Simulation summary

We ran PBEsol on beta-zinc pyrovanadate in C2/m and found that its mean Zn–neighbor distance (6 nearest neighbors) is 2.113 Å.
When CdZnMg4O6 in C2/m is calculated with PBEsol, the mean Zn–neighbor distance (6 nearest neighbors) is 2.160 Å and the mean Cd–neighbor distance (6 nearest neighbors) is 2.272 Å.
We ran PBE on ZnMgH4Se2O10 in P-1 and found that its mean Zn–neighbor distance (6 nearest neighbors) is 2.144 Å.
We ran r2SCAN on MgZn3F8 in Immm and found that its mean Zn–neighbor distance (6 nearest neighbors) is 2.031 Å.